DFT results

α-cristobalite SiO2(101) with 4.9 single silanols per nm², reaction O-H* + Ir(EtCp)(cod) → O-Ir(cod)* + EtCpH (first ligand exchange; cod = 1,5-cyclooctadiene), 1.63 nm² cell | ωB97M-V//r²SCAN+rVV10 (remark: r2SCAN+rVV10 missed its lab check on barriers; the saddle may be that of another motion) | Ea,fwd, largest local-minimum-to-saddle rise 1.77 eV | ΔETS with reactants at infinite separation as reference 0.74 eV | reverse barrier (largest rise from a minimum to a saddle) 0.64 eV
Ge(100)-(2×1), with one H on each dimer atom, etch step (*Ge)2(*GeH)GeF + HF(g) → (*Ge)2GeF2 + *GeH2 (HF breaking the Ge-Ge dimer bond), 1.28 nm² cell | RPBE//r²SCAN+rVV10 (remark: r2SCAN+rVV10 missed its lab check on barriers) | barrier height ΔE‡ above the adsorbed pre-reaction complex 1.38 eV
hydroxylated α-phase Al2O3(0001) at 15.3 bridging OH per nm², reaction OH* + H2O2 → OOH* + H2O (surface group's replacement), calculated in a cell of 1.37 square nanometers | r²SCAN+rVV10 (remark: not checked against measurements; a lower path may exist; the product isn't quite the equation's) | intrinsic activation energy (adsorbed state to transition state) 2.88 eV | saddle-point energy relative to the reactant asymptote 2.05 eV | E(TS) − E(adsorbed products) 0.84 eV
amorphous Si3N4 with 4.3 F and 4.3 NH per nm², etch step ClF3(g) → ClF2 (on a further N) + F (on the site's own Si), with none of the surface's bonds parted (the first reaction of ClF3 near the Si-N back bond of (*N)SiF3; once the site has reacted with 2 HF), at a site with one Si that starts bonded to F at 1.57, F at 1.58, F at 1.58 and N at 1.67 Å, 1.16 nm² cell | RPBE//r²SCAN+rVV10 (remark: r2SCAN+rVV10 missed its lab check on barriers; another bond may react more easily; its edge-sharing tetrahedra may be unusually reactive; one patch of a glass that a learned potential made; one site of one small amorphous model; the surface is metastable, as it has a lower form) | barrier height ΔE‡ above the adsorbed pre-reaction complex 0.13 eV | saddle-point energy relative to the separated-reactant asymptote -0.25 eV
bare m-HfO2(-111) surface, etch step Cl2(g) → Cl (on 1 Hf and 1 O) + Cl (on 1 Hf), with the surface's Hf-O parted (Cl2 breaking its Cl-Cl bond), simulation cell with a 1.31 nm² cross-section parallel to the surface | RPBE//r²SCAN+rVV10 (remark: not checked against measurements; a higher saddle may lie on the way; the saddle covers only a later part of the step) | barrier height measured from the adsorbed state 0.55 eV | saddle-point energy relative to the separated reactants 0.56 eV
otherwise clean Si0.5Ge0.5(001)-(2×1) strained to the Si lattice constant (−2.0%), reaction SiHCl* → SiH* + Cl* (decomposition of an adsorbed fragment; the group's Cl moves to a surface Si atom that is two bonds from its site) bridging the two atoms of one dimer (Si and Si), cell cross-section 2.36 nm² parallel to the surface | RPBE//r²SCAN+rVV10 (remark: r2SCAN+rVV10 missed its lab check on barriers; may be too high, as neighbouring dimers tilt alike at a saddle; one random arrangement of the alloy) | Ea 0.63 eV | barrier for the reverse reaction 0.59 eV
Ru(10-10) with 6.5 Cl per nm² on its terrace, etch step *RuO2Cl + *Cl → RuO2Cl2(g) (the Ru is an adatom, and takes Cl from the terrace), 0.92 nm² cell | rev-vdW-DF2//r²SCAN+rVV10 (remark: not checked against measurements; a higher saddle may lie on the way; its electronic state is in doubt; r2SCAN+rVV10's magnetism here may be an artefact; the saddle may be that of another motion) | Ea 0.77 eV | max_(i<j) (Ej − Ei) along the reaction path, including desorption 5.51 eV
GaP(110) at zero adsorbate coverage, etch step *GaBr + HBr(g) → *GaBr-Br + H (on 1 P), where Br is shared with Ga (HBr splitting its H-Br bond; once the site has reacted with 1 HBr), simulation cell with a 1.25 nm² cross-section parallel to the surface | HSE06-D3(BJ)//r²SCAN+rVV10 (remark: not checked against measurements; a barrierless path may exist; a higher saddle may lie on the way; the saddle covers only a later part of the step) | forward activation energy, relative to the initial state (IS) 1.12 eV | saddle-point energy relative to the separated reactants -0.76 eV
Si28B6P4O75 model of BPSG with three B and two P for every 14 Si, reaction B-O + CH3OH → B-OCH3 + H-O of one molecule with one B-O bond, for the bond with the lowest-lying transition state identified | r²SCAN+rVV10 (remark: barely checked against measurements; the glass is a bond-switching model; probably about 0.2 eV too low, to judge by coupled cluster on molecules) | reaction barrier measured from the molecule's most stable state beside the bond 0.98 eV
(01-12) surface of InF3, ligand transfer F* + SiBr4 → Br* + SiFBr3, which hands Br to a top In atom (originally bonded to 6 F), simulation cell with a 1.17 nm² cross-section parallel to the surface | HSE06-D3(BJ)//r²SCAN+rVV10 (remark: r2SCAN+rVV10 missed its lab check on barriers) | barrier height measured from the adsorbed state 0.33 eV | saddle-point energy relative to the separated reactants -0.23 eV | reverse reaction barrier with the products still adsorbed 1.13 eV
(0001) surface of LaF3, ligand transfer F* + GeCl4 → Cl* + GeFCl3, which hands Cl to a top La atom (originally bonded to 9 F), simulation cell with a 1.33 nm² cross-section parallel to the surface | RPBE//r²SCAN+rVV10 (remark: r2SCAN+rVV10 missed its lab check on barriers; other bonds change too; the saddle may be that of another motion) | forward activation energy, relative to the initial state (IS) 0.62 eV | saddle-point energy relative to the separated reactants 0.97 eV | reverse activation energy from an intermediate 0.43 eV | max_(i<j) (Ej − Ei) along the reaction path, including desorption 0.97 eV
fluorinated (110) surface of rutile GeO2, with terminal and bridging F at 5.6 and 5.6 nm⁻² respectively, etch step *GeF + HF(g) → *GeF-F + H (on 1 O) (HF splitting its H-F bond), computational cell spanning 1.07 nm² in the surface plane | r²SCAN+rVV10 (remark: not checked against measurements; other bonds change too; sensitive to the slab's thickness) | barrier height ΔE‡ above the adsorbed pre-reaction complex 2.17 eV | saddle-point energy relative to the separated-reactant asymptote 1.81 eV | reverse activation barrier 0.62 eV